First-principles data

crystal	system	method	remark	oxygen-hydrogen bond length, charge state +3 [Å]	ω_e of the O-H stretch, charge state +3 [cm-1]	fundamental O-H stretch frequency (anharmonic), charge state +3 [cm-1]	harmonic ω(O-D) at charge state +3 [cm-1]	anharmonic O–D stretching-mode wavenumber (q = +3) [cm-1]
an O vacancy with added H near the interface of amorphous SiO2 on amorphous InGaZnO4	0.8 Å into the amorphous InGaZnO4 from interface 1	DFT (r2SCAN)	one site in one model; the passivant doesn't stay bonded at the defect; this method missed its lab check	0.976	3524	3288	2566	2441